Simulation summary

Task: estimate the optB88-vdW//rev-vdW-DF2 result for SiBr3_ad → SiBr2_ad + Br_ad on the (010) facet of ScSi terminated by both Sc and Si (axis lengths c < a < b) (remark: the same calculation in rev-vdW-DF2 missed its lab check; further bonds break past the saddle).
Answer: activation barrier from the adsorbed reactant 0.04 eV

Q: What does DFT (r2SCAN) give for a germanium vacancy close to the interface between SiO2 and Si0.5Ge0.5(001) strained to the Si lattice constant (6.4 Å deep in Si0.5Ge0.5 from interface 1, site coordinated by 2 Ge and 2 Si) (remark: one site in one model; a nearby site is lower; a lower state of another sort isn't counted; the defect moves or rebonds away from this site; the same calculation in HSE06 missed its lab check)?
A: The effective correlation energy U (charge -3) is 0.19 eV.

Task: estimate the DFT (r2SCAN) result for an O atom (bonded to 3 Ga; 2.91 Å from the defect) at an O vacancy (charge +2; the missing O was bonded to 3 Ga; nearest metals Ga at 1.8 Å, Ga at 2.1 Å, Ga at 2.4 Å, Ga at 2.8 Å and Ga at 3.3 Å) in amorphous Ga2O3 (remark: not checked against measurements; a learned potential made the glass; the structure isn't a minimum in HSE06; includes a lasting rearrangement of the glass; without the cell's charged background, about 0.2 eV higher per unit of positive charge; with the core hole its sign may differ).
Answer: initial-state O 1s binding-energy shift (relative to its element's mean in the defect-free film) -0.04 eV and initial-state O 1s binding-energy shift (relative to the same atom without the defect) -0.03 eV

Q: What does DFT (r2SCAN) give for C substituting for O paired with Y substituting for Hf in ferroelectric orthorhombic HfO2 (most stable configuration of each charge state) (remark: not checked against measurements)?
A: The lowest principal value of the elastic dipole (positive if it expands the crystal) (charge +1, Fermi level at the valence band top) is 8.5 eV, the middle principal value of the elastic dipole (positive if it expands the crystal) (charge +1, Fermi level at the valence band top) is 15.4 eV and the highest principal value of the elastic dipole (positive if it expands the crystal) (charge +1, Fermi level at the valence band top) is 23.7 eV.

Q: What does optB88-vdW//rev-vdW-DF2 give for SiH2CH3 adsorbed on Si-terminated Mo3Si(110) precovered with 5.9 I per nm² (1.35 nm² cell) (remark: the same calculation in rev-vdW-DF2 missed its lab check on clean surfaces)?
A: The formation energy (against CH4(g), SiH4(g) and H2(g)) is 0.42 eV and the change in adsorption energy from the clean surface (positive if weaker) is 1.32 eV.

Q: What does r2SCAN+rVV10 give for an O adatom on Re(0001) (remark: this method missed its lab check on barriers)?
A: The hopping diffusion barrier in the easiest direction is 0.903 eV.

Q: What does RPBE give for W at the coincidence interface of Rh(111) with bcc Ta(110) (one solute atom per 0.75 nm², matched at 6:5 surface cells, rotated by 19.5°, Ta strained by -0.4% and -2.4%) (remark: the same calculation in r2SCAN missed its lab check; an idealized interface, with no sites tried inside the Ta; the conductor would break within itself first)?
A: The Rice-Wang change in the work of separation per solute atom (negative if embrittling) (solute on the Ta fracture surface) is 2.69 eV.

Q: What does PBEsol ΔSCF on r2SCAN+rVV10 geometries give for a Cl atom (in Cl2Ge; bonded to Ge, and to Ge of the surface; one of 2 alike) of reacted GeCl4 (split into Cl2Ge (on Ge) and 2 × Cl (on Ge)) on clean Ge(100)-p(2×2) surface with asymmetric dimers (at a coverage of 0.78/nm²) (remark: not checked against measurements; other products may be lower)?
A: The core-level Cl 2p3/2 binding-energy shift (relative to Cl bonded to Ge in gaseous GeCl4) is -2.76 eV.

Task: estimate the hybrid DFT (HSE06) result for a V_O–NH complex near the o-Hf0.5Zr0.5O2(100)/a-Al2O3 interface (0.0 Å into the a-Al2O3 from interface 1) (remark: one site in one model).
Answer: net spin moment (charge state 0) 0.00 μB

Q: What does PBEsol on HSE06 geometries give for N on O's site next to N on O's site in InGaZnO4 in P2/m (Ga and Zn ordered in rows, charge -1, spin 1/2, on the O site with 2 Ga and 2 Zn at a mean 2.03 Å and the O site with 2 Ga and 2 Zn at a mean 2.03 Å, about C1 symmetry, nucleus: Ga with 2 N at 1.87 to 1.94 Å and 2 O at 1.90 to 1.98 Å, 1.94 Å from the atom with the most spin) (remark: the isotropic part lacks core polarization)?
A: The isotropic ⁶⁹Ga hyperfine coupling a is -95.1 MHz and the axial ⁶⁹Ga hyperfine coupling b (A∥ = a + 2b) is -0.75 MHz.

Task: estimate the binary-encounter-Bethe (BEB) theory on Hartree-Fock orbitals with an ωB97M-V threshold result for gaseous NbF4(NEtMe) (name: (ethylmethylamido)tetrafluoroniobium) (remark: not checked against measurements).
Answer: electron-impact ionization rate coefficient (Maxwellian electrons, kT = 2 eV) 1.3e-16 m³/s, electron-impact ionization rate coefficient (Maxwellian electrons, kT = 3 eV) 1.3e-15 m³/s, electron-impact ionization rate coefficient (Maxwellian electrons, kT = 5 eV) 1.1e-14 m³/s and electron-impact ionization rate coefficient (Maxwellian electrons, kT = 10 eV) 7.6e-14 m³/s

Task: estimate the binary-encounter-Bethe (BEB) theory on Hartree-Fock orbitals with an ωB97M-V threshold result for gaseous Mg(NH2)(NHtBu) (name: amido(tert-butylamido)magnesium) (remark: not checked against measurements).
Answer: total electron-impact ionization cross section at 8 eV 0.0429 Å², total electron-impact ionization cross section at 10 eV 0.544 Å², total electron-impact ionization cross section at 12 eV 1.25 Å², total electron-impact ionization cross section at 15 eV 2.95 Å², total electron-impact ionization cross section at 20 eV 6.99 Å² and total electron-impact ionization cross section at 30 eV 12.8 Å²

Q: What does DFT (r2SCAN) give for Si substituting for Ge paired with a missing Ge atom in rutile GeO2 (charge -2, C1 symmetry, atom: the defect's Si, with 6 O as neighbours)?
A: The on-site force constant (stiffest axis, with all other atoms held) is 30.4 eV/Å², the on-site force constant (middle axis, with all other atoms held) is 22.8 eV/Å² and the on-site force constant (softest axis, with all other atoms held) is 21.3 eV/Å².

Task: estimate the binary-encounter-Bethe (BEB) theory on Hartree-Fock orbitals with an ωB97M-V threshold result for gaseous PMe2(OiPr) (name: isopropoxydimethylphosphine) (remark: this method missed its lab check).
Answer: peak total electron-impact ionization cross section 18.4 Å²

Task: estimate the DFT (r2SCAN) result for a Zn atom (bonded to 4 O; 1.94 Å from the defect) at an O vacancy (charge +2; the missing O was bonded to 1 In and 2 Zn; nearest metals Zn at 1.9 Å, Zn at 2.2 Å, Zn at 2.6 Å, In at 3.0 Å and In at 3.4 Å) in amorphous In-Ga-Zn oxide (In:Ga:Zn = 1:1:4) (remark: not checked against measurements; a learned potential made the glass; without the cell's charged background, about 0.2 eV higher per unit of positive charge; with the core hole its sign may differ).
Answer: initial-state Zn 1s binding-energy shift (relative to its element's mean in the defect-free film) 0.54 eV and initial-state Zn 1s binding-energy shift (relative to the same atom without the defect) 0.66 eV

Q: What does hybrid DFT (HSE06) give for Ca substituting for Ga in GaN (charge 0, spin 1/2, about Cs symmetry, nucleus: Ga with 4 N at 1.93 to 1.95 Å, 3.38 Å from the atom with the most spin) (remark: the isotropic part lacks core polarization)?
A: The isotropic ⁶⁹Ga hyperfine coupling a is -11.3 MHz and the axial ⁶⁹Ga hyperfine coupling b (A∥ = a + 2b) is 0.53 MHz.

Task: estimate the r2SCAN-D4//ωB97X-D3(BJ) result for the gas-phase protolysis Pt(CH3)2CpCl + HCl → Pt(CH3)CpCl2 + CH4 (remark: the same calculation in ωB97M-V missed its lab check on activation energies).
Answer: transition-state enthalpy at 298 K (relative to the separated reactants, singlet path, step 1 of 2) 115.5 kJ/mol

Q: What does PBEsol on r2SCAN+rVV10 geometries give for a ferroelectric Pca2_1 Hf0.5Zr0.5O2(001) film sandwiched between Ti-terminated TiN(111) electrodes under short-circuit conditions (8 cation planes thick, ordered alloy, rock-salt TiN strained to fit the film, single domain, polarization counted from cubic fluorite, with Al in place of all the outermost cations and 1/2 O removed for each outermost cation at its top interface) (remark: not checked against measurements; an interface reacted)?
A: The difference between the polarities in the two interfaces' mean electron barrier (polarized up minus down) is -0.21 eV and the energy difference between the polarities (polarized up minus down) is -0.47 J/m².

Task: estimate the PBEsol ΔSCF on r2SCAN+rVV10 geometries result for a surface O atom (bonded to 2 Zr, and to Si of the adsorbate; accepting an H bond from O; 0.1 Å below the adsorbate-free surface's top heavy atom) beside reacted SiMe3Cl (split into C3H9Si (on O) and Cl (on Zr)) on hydroxylated (001) surface of monoclinic ZrO2 with 7.5 bridging OH groups per nm² (at a coverage of 0.93/nm²) (remark: its lab check passed, but had no case like this; other products may be lower).
Answer: core-level O 1s binding energy (from the vacuum level of the adsorbate-free surface, calibrated to one measured line) 536.01 eV and core-level O 1s binding-energy shift (relative to the substrate's own line) 0.88 eV

Q: What does optB86b-vdW on r2SCAN geometries give for Be diffusion by exchange with a vacancy in PtAl2 in Fm-3m (substitutional on the Al site, paired with V_Al) (remark: not checked against measurements; activation energies built on it missed their lab check)?
A: The migration barrier (in all three dimensions) is 0.93 eV and the top of the highest hop in which the guest moves (above the lowest guest-vacancy pair) is 0.93 eV.

Q: What does DFT (r2SCAN) give for a missing P atom paired with the H interstitial in InP (charge 0, C2v symmetry, local vibrational mode: the 3rd highest of 3, a bend or wag of H across its bonds to In and In) (remark: the cell may be too small; may depend on the cell's size and k-points)?
A: The harmonic wavenumber is 598 cm-1 and the harmonic wavenumber (D in place of the defect's H) is 430 cm-1.

Task: estimate the LC-ωPBE-D3(BJ)/SMD//B3LYP-D4 result for the aqueous cleavage of the Si-C bond of SiF3-CF3 (a cluster model of a low-k film, as made or after a plasma) by HF (3 further explicit waters, etchant at 1 mol/L, associative path) (remark: this method missed its lab check; no saddle was found, so a constrained structure stands in for it; in ωB97M-V/SMD it lies below a neighboring minimum, so is no barrier from that side).
Answer: Gibbs energy of the first transition state relative to the separated reactants (Si-F forms and 2 H transfers, 25 °C) 32.4 kJ/mol

Q: What does optB88-vdW//rev-vdW-DF2 give for splitting of chemisorbed CH3N(CH2)CH3 into adsorbed CH3N(CH2)CH2 and a hydrogen adatom on Al-terminated Ni2Al3(10-11) (remark: not checked against measurements)?
A: The reaction energy (each species adsorbed separately) is -0.51 eV.

Task: estimate the PBE0-D3(BJ)/SMD//B3LYP-D4 result for the aqueous cleavage of the Si-N bond of Si(OPO(OH)2)(OH)2-NHSiH3 (a cluster model of nitride in phosphoric acid) by OH⁻ with N(CH3)4⁺ (extra explicit H2O: 3, etchant: 1 mol/L, preassociated, mechanism: associative) (remark: this method missed its lab check).
Answer: Gibbs energy of the reactant complex relative to the separated reactants (25 °C) -100.7 kJ/mol, Gibbs energy of the first transition state relative to the separated reactants (Si-O forms and H transfer, 25 °C) -35.6 kJ/mol, Gibbs energy of the intermediate relative to the separated reactants (adduct, 25 °C) -98.9 kJ/mol, Gibbs energy of the second transition state relative to the separated reactants (Si-N breaks, 25 °C) -88.5 kJ/mol and Gibbs energy of the product complex relative to the separated reactants (25 °C) -135.4 kJ/mol